Calculated properties

SiHOC(CH3)(CHC(CH3)(O))* → SiH* + acac* on Ru(10-11) (acac: acetylacetonate) was studied in harmonic transition-state theory on r²SCAN+rVV10//rev-vdW-DF2 (remark: the same calculation in rev-vdW-DF2 missed its lab check on barriers), where its 200 °C forward rate constant, log10(k/s⁻¹) equals 9.0, its 300 °C forward rate constant, log10(k/s⁻¹) equals 9.6, its 400 °C forward rate constant, log10(k/s⁻¹) equals 10.1 and its log10 of the backward rate constant in site⁻¹ s⁻¹ at 300 °C and unit coverages equals 0.1.